Crystal & Symmetry & Theory & Density [g/cm³] & Energy above competing phases [meV/atom] & Cohesive energy [eV/atom] & States at Fermi level [per eV per atom] \\
\hline
Co$_3$ZnC & Pm$\bar{3}$m, cubic & PBE & 8.12 & 4 & 4.82 & 0.61 \\